{"formula": "Au1 Bi1 Rb2", "sg": "Cmcm", "xc": "MACE-MPA-0 (machine-learned potential)", "Voigt–Reuss–Hill shear modulus [GPa]": 5.35, "aggregate Young's modulus Y (VRH) [GPa]": 14.38, "Poisson's ratio from the Hill-averaged bulk and shear moduli": 0.343, "longitudinal sound velocity v_l (polycrystalline) [km/s]": 1.954, "polycrystalline shear wave velocity [km/s]": 0.955, "Debye temperature derived from elastic moduli [K]": 92.76}
{"formula": "Ag1 Au4 In1", "sg": "C2/m", "xc": "DFT-r2SCAN", "softest optical mode frequency at q = 0 (negative if unstable) [cm-1]": 40.13}
{"formula": "Al2 Hf2 O7", "sg": "C2/m", "xc": "DFT-PBEsol", "calculated E_gap [eV]": 3.5}
{"formula": "Ge2 Mg3 Pt1 Si3", "sg": "P-62m", "xc": "DFT-PBEsol", "N(E) within ~0.2 eV of E_F [states/eV per atom]": 0.319, "elastic stiffness c11 [GPa]": 91.96, "elastic stiffness c12 [GPa]": 101.6, "elastic stiffness c13 [GPa]": 46.80, "elastic stiffness c33 [GPa]": 179.6, "elastic stiffness c44 [GPa]": 21.34}